Simulation summary

DFT-r2SCAN run on MgCr2B2 (I4/mmm), no spin finished: theoretical band gap = 0.00 eV
spin-polarised G0W0@r2SCAN run on 3R-cuprous ferrite, start: r²SCAN finished: energy of the lowest unoccupied d state above the CBM (G0W0 from r2SCAN) = 0.00 eV
r2SCAN+U run on CaVO2 (I41/amd, No. 141) finished: modulus of elasticity in shear = 91 GPa, modulus of elasticity in tension = 227 GPa
r2SCAN+DMFT at 600 K with a fixed double counting run on ZrTi2O (Cmmm, No. 65) finished: spectral weight on magnetic ions normalised to the total at the poorer edge of the DMFT energy gap, assigned 0 if there is no gap or a broad band sets it = 0.00 %
r2SCAN+U+rVV10 run on Sr4V4O11 (C2) finished: theoretical smallest direct band-gap energy Eg,dir = 1.20 eV
DFT-r2SCAN run on BaZnPF (P4/nmm, No. 129) finished: magnetic moment per atom = 0.00 μ_B/atom
diffusion Monte Carlo on cohesion (with LDA's fixed nodes, against r2SCAN+rVV10) run on YTeBr (Pmmn, No. 59) finished: DMC correction to E_coh = -0.01 eV/atom
DFT-HSE06 run on CaW2O7 (Cmc21, No. 36) finished: theoretical band gap = 3.04 eV
derived from r2SCAN and from the RPA on formation and cohesion (on r2SCAN's orbitals) run on Rh2Ge3 (R-3c, No. 167) finished: absolute difference between the RPA and DFT formation energies = 0.065 eV/atom
PBEsol+DMFT at 600 K with a fixed double counting run on antiperovskite Ti3TlC, double counting: fixed, bands: pbesol, kelvin: 600 finished: spectral weight on magnetic ions normalised to the total at the poorer edge of the DMFT energy gap, assigned 0 if there is no gap or a broad band sets it = 0.00 %
DFT-HSE06 run on antiperovskite Sr3GeO (Pnma, No. 62) finished: theoretical band gap = 0.73 eV
r2SCAN+rVV10 run on Na2MgH4 (I4/mmm, No. 139) finished: mass density = 1.45 g cm⁻³, decomposition energy ΔEd (compound minus competing phases) = 18 meV/atom, cohesive energy Ec = 2.21 eV/atom